[r2SCAN] KAgAl3 (I4mm), (103) surface: specific surface energy = 0.65 J/m2
[DD-RSH-CAM with spin-orbit coupling] zinc-blende ZnSe: calculated bandgap difference (lowest direct − fundamental, DD-RSH-CAM) = 0.00 eV
[r2SCAN] In4(P2O7)3 (C2): magnetic moment per atom = 0.00 Bohr magnetons per atom
[HSE06] cubic double perovskite OsBa2NaO6: calculated VBM–CBM gap = 1.12 eV
[r2SCAN] garnet-type Ga3Sc2La3O12: density = 5.67 g/cc, decomposition energy ΔEd (compound minus competing phases) = -36 meV per atom, cohesive energy per atom = 6.35 eV per atom
[r2SCAN] Sn3Au2PtNa3 (P-62m, No. 189): ΔHf = -0.45 eV per atom
[RPBE] Cu3AsSe3S (Cm): RPBE-calculated hydrogen adsorption energy ΔE_H* = -0.32 eV, RPBE adsorption energy of CO = -0.41 eV, E_ads(H) − E_ads(CO) (RPBE) = 0.09 eV
[HSE06] AlCdCuTe3 (Cm, No. 8): calculated min. direct gap = 1.52 eV, calculated band gap including spin-orbit coupling = 1.36 eV
[r2SCAN] Ti3Sc2B2C4 (P63/mmc, No. 194), (10-18) facet: electron work function = 4.14 eV
[r2SCAN] Th3Te (Pbcm), no spin: ΔHf = -0.52 eV per atom
[HSE06] CaNaSiTe3 (C2/m, No. 12): calculated VBM–CBM gap = 2.67 eV
[HSE06+D3] Mg5TeSe3S (R3m, No. 160): minimum site-exchange energy of two unlike atoms = 7.56 eV
[r2SCAN] W8MnAl (P4/m): density = 16.53 g/cc, decomposition energy ΔEd (compound minus competing phases) = 157 meV per atom, cohesive energy per atom = 6.96 eV per atom, electronic DOS g(EF) = 0.68 per eV per atom
[r2SCAN] ReCa2NaO6 (P21/c, No. 14): atomic volume = 12.4 Å³/atom
[r2SCAN] V2CaO5 (Pmmn, No. 59): density = 3.70 g/cc, decomposition energy ΔEd (compound minus competing phases) = -13 meV per atom, cohesive energy per atom = 6.12 eV per atom
[r2SCAN] Al2RuFe2Si3 (P-1, No. 2): magnetic moment per atom = 0.00 Bohr magnetons per atom